Simulation summary

crystalline CdTi/amorphous HfO₂, with 2 O/nm² at the interface was studied in r²SCAN (remark: a learned potential made the glass; this method failed its lab check), where its effective work function equals 3.790 eV.

Within r²SCAN, crystalline W₃VC₄/amorphous Al₂O₃, with 2 O/nm² at the interface (remark: a learned potential made the glass; this method failed its lab check) is found to have an effective work function of 4.870 eV.

largely disordered RuZr/amorphous Al₂O₃, with 4.5 O/nm² at the interface was studied in r²SCAN (remark: a learned potential made the glass; this method failed its lab check), where its effective work function equals 3.734 eV.

Within r²SCAN, crystalline V3NbC4 on amorphous HfO2 with 2 O/nm² between them (remark: a learned potential made the glass; this method failed its lab check) is found to have an effective work function of 4.983 eV.